Simulation summary

Task: estimate the PBEsol+SOC result for an Ir substitutional on Si (Ir_Si) in tetragonal Ba₃SiO₅ (tribarium silicate) (I4/mcm, no. 140) (1/4 substitution).
Answer: net spin magnetic moment per cell 1.021 μ_B, maximum local spin moment 0.562 μ_B and largest single-atom μ_orb (magnitude) 0.837 μ_B

Task: estimate the r2SCAN result for B20 RuGe (P213).
Answer: calculated electronic gap between occupied and empty levels 0.183 eV

Q: What does LDA give for a monoclinic SrTeF₆(010) slab (C2/m, no. 12) (9.5 Å thick film)?
A: The CBM depth below vacuum is 3.6 eV.

Task: estimate the r2SCAN result for SrLa4 (I4/mmm).
Answer: a-axis lattice constant 3.820 Å, unit-cell parameter c 27.72 Å, volumetric mass density 5.283 g/cm3, ⟨dNN⟩ 3.689 Å and shortest interatomic distance 3.656 Å

Task: estimate the PBEsol result for a tetragonal intermetallic La₅AgZn₄(110) slab (P4/mmm, no. 123) (7.9 Å thick film).
Answer: calculated bandgap energy 0.0 eV

Q: What does MS-B86bl give for monoclinic Na₆Np₂O₇N (Cm, no. 8) (middle dopant–dopant configuration) (remark: doubtful: it includes the strain energy of another functional's geometry)?
A: The pair interaction energy (negative = attractive) is 0.143 eV.

Q: What does PBEsol give for a hexagonal intermetallic WNi₂(101̄0) slab (P6/mmm, no. 191) (14.0 Å thick film)?
A: The DOS near EF (about ±0.2 eV) is 0.840 states/eV per atom.

Q: What does r2SCAN give for an Al substitutional on Ir (Al_Ir) in cubic intermetallic Nb₃Ir (Pm3̄n, no. 223) (1/8 substitution)?
A: The DOS near EF (about ±0.4 eV) is 0.706 states/eV per atom.